{"formula": "glassy Al2SiO5", "case": "one He atom, at the bottleneck of one simulation cell, within a ring of 3 Al, 2 Si and 5 O, centered 1.78 Å from the nearest atom of the unperturbed glass, shortest contact He···O 2.06 Å", "xc": "PBE0-D3(BJ) on r²SCAN+rVV10 geometries", "remark": "not checked against measurements; a learned potential made the glass; counted from a lower form of the glass", "barrier to diffusion (highest point of the easiest path through the glass, relative to the lowest site) [eV]": 0.98}
{"formula": "organosilicate glass (SiCOH) with CH3/Si = 1/3 (Si30C10O55H30 model)", "case": "one NO molecule, closest guest–host pair N···H at 2.37 Å, in one cell's bottleneck centred 1.45 Å from the nearest atom of the glass without the guest", "xc": "rev-vdW-DF2 on r²SCAN+rVV10 geometries", "remark": "not checked against measurements; the glass is a bond-switching model; the search can miss sites where the gas takes an electron or reacts; a lower site may be missing", "barrier to diffusion (highest point of the easiest path through the glass, relative to the lowest site) [eV]": 0.80}
{"formula": "sp²-hybridized amorphous BN", "case": "one NH3 molecule", "xc": "r²SCAN+rVV10", "remark": "not checked against measurements; the glass is a bond-switching model; for the intact gas, which may also react with the glass; in some cells a lower path may be missing, or the barrier is only a lower bound for its path, or one of the path's saddles is unconfirmed, so the barrier may be too low, or counted from a lower form of the glass", "barrier to diffusion (highest point of the easiest path through the glass, relative to the lowest site, median over 5 cells) [eV]": 4.43, "barrier to diffusion with zero-point energy (highest point of the easiest path through the glass, relative to the lowest site, median over 5 cells) [eV]": 4.43}
{"formula": "amorphous Si:H at 10 at.% H concentration (cell composition H12Si108)", "case": "one NH3 molecule", "xc": "rev-vdW-DF2 on r²SCAN+rVV10 geometries", "remark": "not checked against measurements; a learned potential made the glass; for the intact gas, which may also react with the glass; in some cells the gas only turns or shifts at the saddle, or the barrier is only a lower bound for its path, or a lower path may be missing, or the top is approximate, as no saddle converged, or what the saddle joins is unconfirmed, or another electronic state may be lower, or counted from a lower form of the glass", "barrier to diffusion (highest point of the easiest path through the glass, relative to the lowest site, median over 5 cells) [eV]": 3.53}
{"formula": "SiBCN glass (H atomic fraction 8%, model stoichiometry Si28B24N54C8H10)", "case": "one CO molecule", "xc": "r²SCAN+rVV10", "remark": "not checked against measurements; the glass is a bond-switching model; for the intact gas, which may also react with the glass; may be too low, as a cell with no path isn't counted; in some cells counted from a lower form of the glass", "barrier to diffusion (highest point of the easiest path through the glass, relative to the lowest site, median over 4 cells) [eV]": 1.49, "barrier to diffusion with zero-point energy (highest point of the easiest path through the glass, relative to the lowest site, median over 4 cells) [eV]": 1.50}
{"formula": "glassy Al2O3", "case": "one Ar atom, bottleneck site of one supercell, within a ring formed by 6 Al and 6 O atoms, centred 1.42 Å from the closest atom of the undistorted network, shortest contact Ar···Al = 2.45 Å", "xc": "r²SCAN on r²SCAN+rVV10 geometries", "remark": "not checked against measurements; a learned potential made the glass; bonds of the glass change; counted from a lower form of the glass", "barrier to diffusion (highest point of the easiest path through the glass, relative to the lowest site) [eV]": 3.17}
{"formula": "amorphous AlN", "case": "one Ar atom, at one cell's bottleneck, in a ring of 6 Al and 6 N atoms, centred 1.91 Å from the nearest atom of the undisturbed glass, closest contact Ar to Al 2.25 Å", "xc": "r²SCAN+rVV10", "remark": "not checked against measurements; a learned potential made the glass; bonds of the glass change; a lower path may be missing; counted from a lower form of the glass", "barrier to diffusion (highest point of the easiest path through the glass, relative to the lowest site) [eV]": 4.39}
{"formula": "glassy HfAl2O5", "case": "one H2O molecule", "xc": "PBE0-D3(BJ) on r²SCAN+rVV10 geometries", "remark": "not checked against measurements; a learned potential made the glass; for the intact gas, which may also react with the glass; may be too low, as a cell with no path isn't counted; in some cells counted from a lower form of the glass, or the gas reacts beyond the saddle", "barrier to diffusion (highest point of the easiest path through the glass, relative to the lowest site, median over 2 cells) [eV]": 2.46}
{"formula": "glassy Si2N2O", "case": "one Kr atom, one cell's bottleneck, ring atoms: 6 Si + 3 N + 3 O, center to nearest atom of undisturbed glass: 1.46 Å, shortest contact: Kr–Si 2.24 Å", "xc": "PBE0-D3(BJ) on r²SCAN+rVV10 geometries", "remark": "not checked against measurements; a learned potential made the glass; bonds of the glass change; counted from a lower form of the glass", "barrier to diffusion (highest point of the easiest path through the glass, relative to the lowest site) [eV]": 6.89}